First-principles data

crystal, case, functional, shortest bond length from Cr to F [Å], longest bond length from Cr to F [Å], bond length from Cr to water [Å]
monoanion [CrF4(H2O)2]⁻ in water solution, "six-coordinate octahedral, total spin 3/2", B3LYP-D4/C-PCM with no outer waters, 1.878, 1.903, 2.112